First-principles data

At the HSE06 ΔSCF on r2SCAN geometries level, an O atom (neighbours Zn at 1.96 Å (which has 4 O), Zn at 2.02 Å (3 O), Zn at 2.09 Å (4 O), In at 2.23 Å (6 O); 2.58 Å from the defect) at interstitial H (charge -1; as H on metal; nearest metals Zn at 1.6 Å, Zn at 1.7 Å, Zn at 2.7 Å, In at 2.9 Å and Zn at 3.2 Å) in amorphous indium-zinc oxide (1:3 In:Zn) (remark: not checked against measurements; a learned potential made the glass; usually not the lowest form at this charge; includes a lasting rearrangement of the glass; without the cell's charged background, about 0.2 eV higher per unit of positive charge) shows a XPS chemical shift ΔE_b of the O 1s level relative to its mean in the defect-free film of -0.35 eV. At the RPBE//rev-vdW-DF2 level, the reaction CH3CH2I* → CH3CHI* + H* on Mo(110) precovered with 2.3 (Cp) per nm² (1.75 nm² cell) (remark: only an estimate, as no saddle converged; a reactant or product has no intact minimum; further bonds break past the saddle) shows an E_TS − E_IS, with the adsorbed reactant as initial state of 0.90 eV.